Q: What does r²SCAN+rVV10 give for AlBN2 (space group #6) (pressure: 5 GPa)?
A: The cell parameter a is 3.071 Å, the unit cell dimension b is 2.764 Å, the unit-cell edge length c is 4.263 Å, the theoretical density is 3.051 g/cc, the average nearest-neighbor distance is 1.527 Å and the d_min(Al–first shell) is 1.763 Å.